{"compound": "θ-CuAl2 (101)[010] symmetric tilt grain boundary with Ag replacing Al", "system": "4.34 solute atoms per nm²", "method": "r2SCAN + Landauer transport", "remark": "this method missed its lab check on pure metals' clean boundaries; a lower structure of the clean boundary exists; may not be converged", "solute-induced increase in specific grain boundary resistance [fΩ m²]": 0.009, "resistance-area product [fΩ m²]": 0.678, "average reflection probability R [%]": 39.8, "Landauer conductance per unit area [×10¹⁵ S/m²]": 0.5878}
{"compound": "SiO2/Al0.25Ga0.75N stack with interfaces on the polar Al0.25Ga0.75N faces", "system": "N atom (bonded to 2 Al at 1.90 to 1.92 Å and 2 Ga at 1.98 to 2.00 Å; 3.2 Å into the Al0.25Ga0.75N from the interface at the N face (000-1) of Al0.25Ga0.75N) in a stack", "method": "r2SCAN ΔSCF on HSE06 geometries", "remark": "atoms' shifts narrowly missed their lab check; one small model of the interface", "N 1s BE shift (reference: mean peak position inside the Al0.25Ga0.75N) [eV]": 0.12}
{"compound": "gas-phase reaction Ru(Me-amd)2(CO)2 → Ru(Me-amd)(CO)2 + Me-amd", "system": "Me-amd: N,N'-dimethylacetamidinate", "method": "a collision-limit estimate on PBE0-D3(BJ) with Lindemann falloff", "remark": "not checked against measurements", "upper bound on the rate constant as log10(k/s⁻¹), 300 °C, 100 Pa N2": -4.6}
{"compound": "a-In–Ga–Zn–O with cation ratio In:Ga:Zn = 4:2:3", "system": "O atom (bonded to 1 In, 1 Ga and 2 Zn at 1.85 to 2.29 Å), defect-free, quenched sample 4", "method": "HSE06 on r2SCAN geometries", "remark": "such values missed their lab check; a learned potential made the glass; the sign means little, as η is near 1", "¹⁷O quadrupolar coupling constant C_Q [MHz]": 2.11}
{"compound": "OH⁻ attack on a Si(NH2)3-N(CH3)2 cluster representing SiCN with Si–N bond rupture in aqueous medium", "system": "3 further explicit waters, etchant at 1 mol/L, associative path", "method": "PBE0-D3(BJ)/SMD//B3LYP-D4", "remark": "this method missed its lab check; in ωB97M-V/SMD it lies below a neighboring minimum, so is no barrier from that side", "TS2 free energy referenced to the free reactants (H-transfer step, T = 25 °C) [kJ mol⁻¹]": 39.0}
{"compound": "Al2O3(0001) (α phase, bare surface)", "system": "etch step HCl(g) → Cl (on 1 Al) + H (on 1 O) (HCl splitting its H-Cl bond, starting over Al and O), 1.37 nm² cell", "method": "r2SCAN+rVV10", "remark": "not checked against measurements", "reaction energy from the separated reactants to the product [eV]": -2.25}
{"compound": "bare Mo(110)", "system": "band of the rock of CH3 bonded to C (mixed with the C-C stretch of CH3 bonded to C; the lower in wavenumber of 2 such; one mode per cell) at the reacting site after the step EtSH → SEt* + H* (EtSH dissociates at a bond to H), 1.1 nm² cell", "method": "rev-vdW-DF2", "remark": "not checked against measurements; the product may have lower forms", "per-cell infrared absorption intensity for light polarized normal to the surface [km/mol]": 5.6}
{"compound": "conversion of adsorbed C2H4 and adsorbed oxygen into adsorbed CH2CH and adsorbed OH on Ru(10-11)", "method": "optB88-vdW//rev-vdW-DF2", "remark": "the same calculation in rev-vdW-DF2 missed its lab check", "reaction barrier referenced to the separately adsorbed reactants [eV]": 1.18}
{"compound": "the reaction P2* → 2 P* on Al-terminated Al3Ta(110)", "method": "rev-vdW-DF2", "remark": "this method missed its lab check; the barrier may be too low, as DFT didn't follow the whole path", "ETS − EIS, with the adsorbed reactant as initial state [eV]": 1.12}
{"compound": "amorphous Ga-Zn-O with Ga:Zn = 1:5", "system": "O atom (neighbours Zn at 1.89 Å (which has 4 O), Zn at 1.89 Å (3 O), Zn at 1.91 Å (4 O); 3.76 Å from the defect) at an O vacancy (charge +1; the missing O was bonded to 4 Zn; nearest metals Zn at 1.6 Å, Zn at 2.1 Å, Zn at 2.7 Å, Zn at 2.7 Å and Ga at 3.2 Å)", "method": "r²SCAN", "remark": "a learned potential made the glass; this form is never the stable one in HSE06", "atomic s spin population ρs in the PAW sphere [electrons]": 0.003, "p spin population ρp inside the atom's PAW sphere [electrons]": 0.038}
{"compound": "CoSi2 (cobalt disilicide)", "space_group": "Fm-3m, no. 225", "system": "fluorite-type structure, in tension along [111], other stresses relaxed", "method": "r²SCAN", "remark": "the structure may change to another form before the highest stress; past the first instability in r2SCAN", "length of the most stretched Si–Si bond at 25% tensile strain [Å]": 3.132, "length of the most stretched Si–Si bond at 27.5% tensile strain [Å]": 3.172, "length of the most stretched Si–Si bond at 30% tensile strain [Å]": 3.214, "length of the most stretched Si–Si bond at 32.5% tensile strain [Å]": 3.258, "length of the most stretched Si–Si bond at 35% tensile strain [Å]": 3.303, "length of the most stretched Si–Si bond at 37.5% tensile strain [Å]": 3.335}
{"compound": "bare W(110) surface", "system": "reaction HfCl4 → HfCl3* + Cl* at a full inhibitor layer of ethanethiol (bound by EtSH → C2H5S* + ½ H2; 6.1 per nm²), less one molecule per cell,, 1.48 nm² cell", "method": "r2SCAN+rVV10", "remark": "not checked against measurements; from a constrained structure, not a true saddle; the top may be a constrained point on the way into the layer", "apparent activation energy relative to the separated reactants [eV]": -0.26, "ΔETS = ETS(with inhibitor) − ETS(without inhibitor), best site on each surface [eV]": 2.76}
{"compound": "quartz (silicon(IV) oxide)", "space_group": "P3221, no. 154", "system": "pair made of a C substitutional on Si and interstitial Cu, charge 0, spin 1/2, about C2 symmetry, nucleus: Si with 4 O at 1.59 to 1.67 Å, 3.76 Å from the atom with the most spin, mean of 2 alike", "method": "DD-PBE0 on HSE06 geometries", "Voronoi spin population of the atom [electrons]": 0.001}
{"compound": "hydroxylated m-HfO2(-111) (2.3 terminal OH nm⁻², 2.3 bridging OH nm⁻²)", "system": "reaction O-H* + ZrCl4 → O-ZrCl3* + HCl (first ligand exchange), 1.31 nm² cell", "method": "ωB97M-V//r2SCAN+rVV10", "remark": "r2SCAN+rVV10 missed its lab check on barriers; a lower path may exist", "TS energy vs. separated reactants [eV]": -1.94, "Eb,rev from an intermediate state [eV]": 1.17}
{"compound": "a-In–Ga–Zn–O with cation ratio In:Ga:Zn = 3:1:2", "system": "O atom (of a hydroxyl; neighbours Zn at 1.99 Å (which has 4 O), In at 2.16 Å (6 O), Ga at 2.30 Å (5 O); H at 0.973 Å; 0.97 Å from the defect) at interstitial H (charge +1; as a hydroxyl; nearest metals Zn at 2.5 Å, In at 2.7 Å, Ga at 2.8 Å, Ga at 3.0 Å and In at 3.1 Å)", "method": "LAK on r2SCAN geometries", "remark": "such values missed their lab check; a learned potential made the glass; the structure isn't a minimum in HSE06", "¹⁷O quadrupolar coupling constant C_Q [MHz]": -6.18, "asymmetry ηQ of the quadrupole coupling tensor": 0.49}
{"compound": "InGaZnO4 in a low-density amorphous state at 4.75 g/cm³", "system": "O atom (bonded to 2 In and 1 Zn; 3.74 Å from the defect) at an O vacancy holding one H (charge -1; as H on metal; the missing O was bonded to 1 Ga and 3 Zn; nearest metals Ga at 1.7 Å, Zn at 1.8 Å, Zn at 2.1 Å, Ga at 3.7 Å and In at 3.7 Å)", "method": "HSE06 on r2SCAN geometries", "remark": "such values missed their lab check; a learned potential made the glass; it may ionize in a larger cell; metals trap two of the electrons, and in HSE06 such forms are almost never as stable as charge +1", "¹⁷O quadrupolar coupling constant C_Q [MHz]": 5.51}
{"compound": "the fcc Cu(111) / 3 N atoms per nm² / fcc Cu(111) junction", "system": "listed from the bottom up, close-packed rows parallel, the two leads aligned", "method": "r²SCAN", "remark": "this method missed its lab check; an idealized interface", "separation energy per unit area at the weakest plane [J/m2]": 2.88}
{"compound": "aluminum", "space_group": "Fm-3m", "system": "substitutional Bi on the Al site at the (111) intrinsic stacking fault", "method": "r2SCAN (VASP)", "relaxation volume far from the fault [Å3]": 18.9}
{"compound": "TiF2 adsorbed on N/Ti-terminated TiN(100)", "method": "RPBE//rev-vdW-DF2", "remark": "the same calculation in rev-vdW-DF2 missed its lab check", "formation energy referenced to solid Ti and gas-phase HF and H2 [eV]": -2.96}
{"compound": "Ti", "space_group": "P63/mmc", "system": "C trapped at a vacancy, C next to 6 Ti", "method": "r²SCAN", "remark": "rough, from a coarse k-mesh", "trace of the relaxation volume tensor [Å3]": 3.0}
{"compound": "gas-phase dissociation TiCpBr2 → TiCpBr + Br", "method": "PBE0-D3(BJ)//ωB97X-D3(BJ)", "remark": "not checked against measurements", "bond dissociation energy (BDE) at 0 K [eV]": 3.74}
{"compound": "B2 PdAl", "system": "r2SCAN structure", "method": "r2SCAN + Boltzmann transport with a constant mean free path", "remark": "this method missed its lab check", "ordinary Hall effect (OHE) coefficient at 295 K (weak field, negative for electrons) [×10⁻¹⁰ m³/C]": 0.660}
{"compound": "amorphous In-Zn-O with In:Zn = 1:1", "system": "In atom (bonded to 6 O; 3.63 Å from the defect) at interstitial H (charge -1; as H on metal; nearest metals Zn at 1.6 Å, Zn at 1.8 Å, In at 2.6 Å, In at 2.8 Å and Zn at 3.2 Å)", "method": "r²SCAN", "remark": "such values missed their lab check, which had only other elements; a learned potential made the glass; usually not the lowest form at this charge; includes a lasting rearrangement of the glass", "indium-115 quadrupolar coupling C_Q [MHz]": 224, "asymmetry ηQ of the quadrupole coupling tensor": 0.37}
{"compound": "single magnesium adatom on an unsupported perfect monolayer of h-BN", "method": "r2SCAN+rVV10", "remark": "this method missed its lab check", "maximum binding energy over all sites, relative to the free atom (positive = bound) [eV]": 0.14, "energy at the penetration transition state, referenced to the free atom [eV]": 6.44, "energy at the most stable site relative to bulk Mg [eV]": 1.67, "relative energy of the pass-through transition state (zero: Mg atom in its bulk) [eV]": 8.25}